Calculated properties

* orthorhombic Bi<sub>2</sub>Se<sub>2</sub>S (No. 62): r²SCAN+rVV10 theoretical bandgap 1.27 eV